Compound, Symmetry, System, Theory, Remark, Result
monoclinic HfO2, P2_1/c, "N–H defect pair (N_O–H_i), on the O site with 3 Hf neighbours at a mean 2.08 Å, net spin 1 μB at charge +1 and 0 μB at charge 0", HSE, one charge is never the lowest (negative U); such values missed their lab check, emission width at 0 K (electron capture at charge +1) 0.58 eV
beta-Si3N4, -, "Sb atom occupying a N lattice site, on the N site with 3 Si neighbours at a mean 1.74 Å, net spin 1 μB at charge +3 and 0 μB at charge +2, in a metastable form at charge +2", r²SCAN, it has rearranged away from the named sites; such values missed their lab check, emission width at 0 K (electron capture at charge +3) 0.51 eV
wurtzite GaN, P6_3mc, "Ir interstitial, net spin 1 μB at charge 0 and 0 μB at charge -1", HSE, such values missed their lab check, emission width at 0 K (hole capture at charge -1) 0.43 eV
4H-SiC, P63mc, "interstitial Si, net spin 0 μB at charge +4 and 1 μB at charge +3, in a metastable form at charge +4", DD-r2SCAN, one charge is never the lowest (negative U); an unsure charge correction; such values missed their lab check, emission width at 0 K (electron capture at charge +4) 0.38 eV